DFT results

ordered Hf0.75Zr0.25O2 [Pm, #6] / r²SCANh (remark: doubtful: it includes the strain energy of another functional's geometry) / mixing energy relative to HfO2 and ZrO2 in the Pnma structure: 0.891 meV per atom